Calculated properties

r2SCAN+rVV10 gives RuW2Te4 (P-1) a total magnetic moment per atom of 0.0 μB/atom. HSE06 predicts that CaInGaO₄ (calcium indium gallium oxide) (Pnma, no. 62) has a total magnetic moment per atom of 0.0 μB/atom.